[r2SCAN+rVV10] Tl₂ReO₃F₃ [P3m1]: crystal density = 8.21 g/cm³, decomposition energy ΔEd (compound minus competing phases) = -72 meV per atom, atomization energy per atom = 4.65 eV atom⁻¹
[r2SCAN+rVV10] cobalt antimony sulfide [P2₁3]: crystal density = 7.21 g/cm³, decomposition energy ΔEd (compound minus competing phases) = 17 meV per atom, atomization energy per atom = 4.01 eV atom⁻¹ [lab value: density = 7.08 g/cm³ (ullmannite type, 298 K, high-pressure modification, X-ray density)]
[r²SCAN] YGa2N3 [Cmc21]: crystal density = 5.67 g/cm³, atomization energy per atom = 5.01 eV atom⁻¹
[GGA-PBEsol] Cs3Cu5O4 [C2/m]: crystal density = 4.41 g/cm³, decomposition energy ΔEd (compound minus competing phases) = 47 meV per atom
[r²SCAN] MoON [I41md]: crystal density = 5.53 g/cm³, decomposition energy ΔEd (compound minus competing phases) = 206 meV per atom, atomization energy per atom = 5.49 eV atom⁻¹, total density of states (TDOS) at EF = 0.36 per eV per atom
[r²SCAN] Pd₇Ga₂O₁₀ [P2/m]: crystal density = 7.62 g/cm³, decomposition energy ΔEd (compound minus competing phases) = 36 meV per atom, atomization energy per atom = 4.23 eV atom⁻¹, total density of states (TDOS) at EF = 0.14 per eV per atom
[r2SCAN+rVV10] CdGa₃SnP₅ [P1]: crystal density = 4.50 g/cm³, decomposition energy ΔEd (compound minus competing phases) = 19 meV per atom, atomization energy per atom = 3.52 eV atom⁻¹
[r²SCAN] indium monosulfide [I4/mcm]: crystal density = 4.76 g/cm³, atomization energy per atom = 3.25 eV atom⁻¹ [lab value: InS (Pnnm): density = 5.18 g/cm³]
[r²SCAN] AlSiCN [Pmn2₁]: crystal density = 3.24 g/cm³, decomposition energy ΔEd (compound minus competing phases) = 53 meV per atom, atomization energy per atom = 6.08 eV atom⁻¹
[GGA-PBEsol] Zr₃Mo₃GeC₅ [R3m]: crystal density = 7.87 g/cm³, total density of states (TDOS) at EF = 0.35 per eV per atom
[r²SCAN] lithium fluoride: crystal density = 2.71 g/cm³, decomposition energy ΔEd (compound minus competing phases) = -764 meV per atom, atomization energy per atom = 4.40 eV atom⁻¹ [lab value: density = 2.6 g/cm³ (rock-salt), cohesive energy = 204 kcal/mol (six-coordinate structure)]
[r2SCAN+U] Cu2(NH3)4SO4 [I-4]: crystal density = 2.16 g/cm³, decomposition energy ΔEd (compound minus competing phases) = 16 meV per atom